Within RPBE + transition-state theory with a kT/h prefactor, a regular carbon-carbon bond close to the polar-face 4H-SiC/SiO2 interface in model 4 (1.1 Å into the 4H-SiC from interface 1, the Si face, (0001), of 4H-SiC against SiO2, total charge 0, reaction: C-C + H2O → C-OH + H-C) (remark: one path at one site in one model; not checked against measurements) is found to have a common logarithm of the forward rate coefficient in s⁻¹, with zero-point correction, at 125 °C of -27.9, a common logarithm of the forward rate coefficient in s⁻¹, with zero-point correction, at 400 °C of -11.0, a log10(k_rev/s⁻¹) with zero-point energy correction at 125 °C of -10.8 and a log10(k_rev/s⁻¹) with zero-point energy correction at 400 °C of -0.9.